Computed values

## Ti/2H-WS2 (adatom on a free-standing monolayer, ε_xx = ε_yy = +4%)
HSE06 hybrid DFT results
remark: such sites, shapes and spins missed their lab check
vertical distance of Ti above the outermost atomic plane, charge +1: 1.48 Å
Bader charge of the Ti atom in charge state +1: 1.27 e
net spin polarization N_↑ − N_↓ in the 0 charge state: 0.0 Bohr magnetons
shortest Ti–S bond length, charge state 0: 2.13 Å
Bader charge of the Ti atom in charge state 0: 1.43 e

## extra Ti atom on the surface of free-standing puckered monolayer SnS
HSE06 hybrid DFT results
remark: the same atoms are lower as another defect; such sites, shapes and spins missed their lab check
vertical distance of Ti above the outermost atomic plane, charge +1: 0.17 Å
Bader charge of the Ti atom in charge state +1: 1.30 e
net spin polarization N_↑ − N_↓ in the 0 charge state: 2 Bohr magnetons
shortest Ti–S bond length, charge state 0: 2.42 Å
vertical distance of Ti above the outermost atomic plane, charge 0: 0.12 Å
Bader charge of the Ti atom in charge state 0: 1.15 e